Calculated properties

crystal & space group & system & functional & distance from the H atom to its nearest neighbour, B (charge -1) [Å] & displacement of the H atom from the lattice site (charge -1) [Å] \\
\hline
zincblende BP & F-43m, no. 216 & H_P defect & HSE06 & 1.19 & 0.85 \\